First-principles data

compound & case & theory & remark & result \\
\hline
the reaction CH3C(C)CHC(CH2)CH3* → CH3C(C)CHC(CH)CH3* + H* on Ru(0001) & - & RPBE//rev-vdW-DF2 & - & reaction barrier measured from the adsorbed reactant 0.34 eV \\
reaction Ti(N(CH3)2)2* → Ti(N(CH3)2)* + N(CH3)2* on Al-terminated γ-TiAl(110) & - & optB88-vdW//rev-vdW-DF2 & the same calculation in rev-vdW-DF2 missed its lab check & reaction barrier measured from the adsorbed reactant 1.17 eV \\
the reaction Ti(CH3CH(CH3)O)2* → Ti(CH3CH(CH3)O)* + CH3CH(CH3)O* on Al-terminated Al3Ti(110) & - & r2SCAN+rVV10//rev-vdW-DF2 & the same calculation in rev-vdW-DF2 missed its lab check; may include the slab's own magnetism; the program warned about an electronic state & reaction barrier measured from the adsorbed reactant 1.20 eV \\
the reaction Al(C2H5)* → Al* + C2H5* on Al/Ni-terminated NiAl(110) & - & rev-vdW-DF2 & this method missed its lab check & reaction barrier measured from the adsorbed reactant 1.41 eV \\
elementary step SiI$_{3}$CH$_{3}$* + * → CH$_{3}$* + SiI$_{3}$* on Si-terminated Mo$_{3}$Si(110) & - & optB88-vdW//rev-vdW-DF2 & the same calculation in rev-vdW-DF2 missed its lab check & reaction barrier measured from the adsorbed reactant 1.62 eV; transition-state energy relative to the gas-phase reactant -0.56 eV \\
MoO$_{2}$I_ads → MoOI_ads + O_ads on silicon-terminated tetragonal MoSi$_{2}$(112) & - & r2SCAN+rVV10//rev-vdW-DF2 & the same calculation in rev-vdW-DF2 missed its lab check; the surface itself rearranges; only an estimate, as no saddle converged & reaction barrier measured from the adsorbed reactant 0.67 eV \\
AlF$_{2}$(a) → AlF(a) + F(a) on the Mo(110) facet & - & RPBE//rev-vdW-DF2 & - & reaction barrier measured from the adsorbed reactant 0.56 eV \\
loss of one H atom from adsorbed Ti(NH$_{2}$)F to the N/Ti-terminated TiN(100) surface, leaving Ti(NH)F* and H* & - & optB88-vdW//rev-vdW-DF2 & the same calculation in rev-vdW-DF2 missed its lab check; the barrier may be too low, as DFT didn't follow the whole path & reaction barrier measured from the adsorbed reactant 0.85 eV \\
decomposition of surface-bound Ru(PF$_{3}$)$_{2}$ to Ru(PF$_{3}$)* and PF$_{3}$* on Ru/Si-terminated CsCl-type RuSi (110) & - & rev-vdW-DF2 & this method missed its lab check; an earlier saddle may be higher & reaction barrier measured from the adsorbed reactant 1.27 eV \\
Ta(NH$_{2}$)F* → Ta(HF)(NH)* on the N-terminated ε-TaN(10$\bar{1}$1) surface & - & rev-vdW-DF2 & this method missed its lab check & reaction barrier measured from the adsorbed reactant 2.51 eV \\
reaction cyclo[CH2CHCHCHCHCH]* → C6H6* + H* on Si-terminated C49-TiSi2(021) (axes a < c < b) & - & optB88-vdW//rev-vdW-DF2 & the same calculation in rev-vdW-DF2 missed its lab check; the surface itself rearranges & reaction barrier measured from the adsorbed reactant 0.93 eV \\
the reaction Al(acac)(CH3)* → Al(acac)* + CH3* on Cu(111) & acac: acetylacetonate & rev-vdW-DF2 & this method missed its lab check & reaction barrier measured from the adsorbed reactant 1.12 eV \\